Simulation summary

formula  space group  method  result
ZrTa2  P63/mmc  r2SCAN  imaginary part of the interband dielectric function at 0.5 eV 114; imaginary part of the interband dielectric function at 0.75 eV 57; imaginary part of the interband dielectric function at 1 eV 41; imaginary part of the interband dielectric function at 1.25 eV 39; imaginary part of the interband dielectric function at 1.5 eV 27; imaginary part of the interband dielectric function at 2 eV 29
OPYZn  R-3m  r2SCAN  Bader partial charge averaged over Y sites 2.13 e; Bader partial charge averaged over Zn sites 0.65 e; Bader partial charge averaged over P sites -1.33 e; Bader partial charge averaged over O sites -1.45 e
La3Co4Sn4  C2/m  r2SCAN  Bader volume averaged over La sites 24.0 Å3; Bader volume averaged over Co sites 18.7 Å3; Bader volume averaged over Sn sites 28.8 Å3
Ce2AcPt4  Immm  r2SCAN  per-atom electron population of the occupied Ce(5d) states 2.1; occupied Ce 5d band centre relative to E_F -2.87 eV; per-atom electron population of the occupied Ce(4f) states 1.1; occupied Ce 4f band centre relative to E_F -0.54 eV; per-atom electron population of the occupied Ac(6d) states 2.0; occupied Ac 6d band centre relative to E_F -3.23 eV
C36H34O4  P-1  r2SCAN+rVV10  closest C–H contact distance 1.08 Å; closest C–O contact distance 1.22 Å; shortest C–C distance 1.37 Å
La6RuRhPt2  R3  r2SCAN  closest La–Ru contact distance 2.86 Å; closest La–Pt contact distance 2.94 Å; closest La–Rh contact distance 2.94 Å
B2PdRh2  Cc  r2SCAN  wavelength of the reflectance dip 500 nm; reflectivity at the dip wavelength 39 %
AlGaNi6  P4/mmm  r2SCAN  Bader volume averaged over Ni sites 12.1 Å3; Bader volume averaged over Ga sites 10.9 Å3; Bader volume averaged over Al sites 5.0 Å3